With DFT (r2SCAN), we obtain for the neutral v_Zr defect (15-fold site) in SnNiZr₁₀Sb₄ (No. 5) (32-atom cell) an average outward breathing displacement of the defect's nearest neighbours of -0.002 angstrom and a maximum displacement of a host atom from its unrelaxed position of 0.250 angstrom. With DFT (r2SCAN), we obtain for the neutral Pb_Te defect (next to 6 Pb) in Pb₃MgSe₂Te₂ (No. 160) (32-atom cell) an average outward breathing displacement of the defect's nearest neighbours of -0.001 angstrom and a maximum displacement of a host atom from its unrelaxed position of 0.061 angstrom. With rVV10, we obtain for a neutral S vacancy (site 6 of 7) in ZrSn3S7Se (P1) (24-atom cell) an average outward breathing displacement of the defect's nearest neighbours of 0.034 angstrom and a maximum displacement of a host atom from its unrelaxed position of 0.670 angstrom. With DFT (r2SCAN), we obtain for the neutral Au_Ag defect in Ag₃Au₂La₃ (No. 189) (24-atom cell) an average outward breathing displacement of the defect's nearest neighbours of -0.029 angstrom and a maximum displacement of a host atom from its unrelaxed position of 0.131 angstrom. With DFT (r2SCAN), we obtain for a neutral Mo-on-Ni antisite in MoCo2Ni (I4/mmm) (32-atom cell) an average outward breathing displacement of the defect's nearest neighbours of 0.036 angstrom and a maximum displacement of a host atom from its unrelaxed position of 0.074 angstrom. Calculations on the neutral v_Pt defect in Ni₂PtFe₂Mn (No. 47) (36-atom cell) with DFT (r2SCAN) yield an average outward breathing displacement of the defect's nearest neighbours of -0.050 angstrom and a maximum displacement of a host atom from its unrelaxed position of 0.063 angstrom. With DFT (r2SCAN), we obtain for a neutral Sr vacancy (3-fold site) in Sr4N2HBr (R-3m) (32-atom cell) an average outward breathing displacement of the defect's nearest neighbours of 0.240 angstrom and a maximum displacement of a host atom from its unrelaxed position of 0.241 angstrom. With DFT (r2SCAN), we obtain for the neutral v_Pb defect (next to 3 S and 3 Te) in Pb₈S₃SeTe₄ (No. 166) (32-atom cell) an average outward breathing displacement of the defect's nearest neighbours of 0.140 angstrom and a maximum displacement of a host atom from its unrelaxed position of 0.318 angstrom.